Calculated properties

rev-vdW-DF2 run on NH2NH(a) → NH2N(a) + H(a) on the Mo(110) facet finished: r(N···H) of the scissile bond in the transition structure = 1.39 angstrom, absolute value of the transition-state imaginary frequency, frozen slab = 1281 cm^-1, net QTAIM charge on the adsorbate in the transition state = -0.73 e, zero-point energy correction to the forward activation energy = -0.20 eV
DFT-HSE06 run on bixbyite In2O3 [Ia-3], vacancy of In, on the In site with 6 O neighbours at a mean 2.19 Å, net spin 1 μB at charge 0 and 0 μB at charge -1 (remark: one charge is never the lowest (negative U); a lower electronic state was found; the host also self-traps holes; such barriers missed their lab check, and real ones can be far lower) finished: Marcus barrier for hole capture in charge state -1 = 0.08 eV
r2SCAN+rVV10 run on methylated amorphous SiO2 with 2.8 Si-CH3/nm² and 1.4 OH/nm² (model of SiOCH), reaction OH* + aniline → NHPh* + H2O, slab cell with a surface area of 1.45 nm² (remark: this method missed its lab check on barriers; one patch of a glass that a learned potential made; the slab may have a lower form) finished: reaction barrier from the adsorbed state = 1.76 eV, ETS relative to the separated reactants = 0.83 eV
r2SCAN+rVV10 run on tetragonal (P42/nmc) HfO2 with Si on 6.25% of the cation sites, clamped to the polar phase's (111) plane at 0% biaxial strain, in its own lowest orientation, one quasi-random Hf30Si2O64 cell (remark: the tetragonal cell is distorted, and is tetragonal only on average) finished: mean atomic charge of Si from Bader analysis = 3.31 e, mean atomic charge of Hf from Bader analysis = 2.74 e, mean atomic charge of O from Bader analysis = -1.39 e
transition-state theory on r2SCAN+rVV10 run on hydrogenated a-SiCN containing 39 atom % H (Si36N22C28H54 supercell), reaction Si-N + H2S → Si-SH + H-N of one molecule with one Si-N bond, one bond picked for low ETS, r = 1.77 Å, attacked Si coordination: 2 N + 2 C, leaving N coordination: 1 H + 2 Si at 116°/118° to the bond (remark: not checked against measurements; the glass is a bond-switching model; the highest of 2 saddles; the attacked bond doesn't fully break; a higher saddle may lie on the way; no tunnelling or back reaction) finished: common logarithm of the preexponential factor A in s⁻¹ (T = 25 °C, zero-point contribution included) = 10.7, log10 of the rate constant in s⁻¹ from the pre-reaction complex at 400 °C = 7.1, base-10 logarithm of the per-bond reaction rate in s⁻¹ under equilibrium with the gas phase (p = 1 bar, T = 400 °C) = 3.2, common logarithm of the preexponential factor A in s⁻¹ (T = 400 °C, zero-point contribution included) = 11.3, log10 of the rate constant in s⁻¹ from the pre-reaction complex at 900 °C = 9.0, base-10 logarithm of the per-bond reaction rate in s⁻¹ under equilibrium with the gas phase (p = 1 bar, T = 900 °C) = 4.2
DFT-r2SCAN run on Ba:HfO2 in the non-polar Pbcn phase, with Ba on 3.12% of cation sites and compensating V_O on 1.56% of O sites, epitaxially strained to the (111) plane of the polar phase at +3% biaxial strain, in its own lowest-energy orientation, single Hf31BaO63 SQS (remark: not checked against measurements) finished: energy above the polar Pca2_1 film = 0.9 meV per formula unit
r2SCAN+rVV10 run on Ti(NMe2)4 adsorbed on β-Si3N4(0001) with 6.0 F and 6.0 NH per nm², adsorbed as the whole molecule, 0.67 per square nanometre (remark: not checked against measurements) finished: adsorbate binding energy Eb (more negative = stronger binding) = -0.70 eV
ωB97M-V//ωB97X-D3(BJ) run on RuF + NH2⁺ product channel in the gas-phase dissociation of RuF(NH2)⁺ (remark: not checked against measurements) finished: D(0 K) = 5.60 eV
scalar-relativistic MP2 run on neutral N atom interacting with a neutral Tl atom in vacuum, lowest-lying state found, classical elastic scattering, repulsive part of the interaction, vs. relative kinetic energy (remark: not checked against measurements) finished: momentum-transfer cross section at 100 eV = 3.05 Å², momentum-transfer cross section at 300 eV = 1.84 Å², momentum-transfer cross section at 1000 eV = 0.942 Å², momentum-transfer cross section at 3000 eV = 0.447 Å²
PBE0-D3(BJ)//ωB97X-D3(BJ) run on gas-phase ion-pair formation e⁻ + SnH3(vinyl) → SnH2(vinyl)⁺ + H⁻ + e⁻ (remark: not checked against measurements) finished: thermodynamic threshold energy at 0 K = 9.47 eV
PBE0-D3(BJ)//ωB97X-D3(BJ) run on gas-phase dissociative ionization e⁻ + WCp2H2 → WCpH2⁺ + Cp + 2 e⁻ (remark: not checked against measurements) finished: thermodynamic threshold energy at 0 K = 12.18 eV
r2SCAN+rVV10 run on glassy SnO2, reaction Sn-O + HF → Sn-F + H-O of one molecule with one Sn-O bond, single typical site: bond length 2.25 Å, Sn under attack with 6 O neighbors, departing O with 3 Sn neighbors and angles to the bond of 106° and 118° (remark: a learned potential made the glass; the molecule splits at another bond first) finished: calculated band gap Eg of the simulation cell (Γ point, product) = 1.29 eV